DFT (r2SCAN) gives interfacial Al in the Ru(0001)/Ti-TiN(111) coincidence interface (Ti-terminated TiN) (optimal segregation site, A = 1.01 nm² per solute, coincidence lattice of 16:13 surface meshes, azimuthal rotation 13.9°, TiN strained by 0.3% and 0.3%) (remark: an idealized interface, with no sites tried inside the TiN) a shortest Al–Ru interatomic distance involving the solute of 2.61 Å, a shortest Al–Ti interatomic distance involving the solute of 2.79 Å, a Q_Bader(Al solute) of 1.38 e, a Hirshfeld magnetic moment of the Al solute of 0.00 μ_B and a Voronoi cell volume of the Al solute of 14.7 Å3.